First-principles data

Crystal	Symmetry	System	Theory	Strain component in the direction normal to (11-20) [%]
hcp Ru	P63/mmc	-2.4% biaxial strain in the (11-20) plane	PBEsol	1.712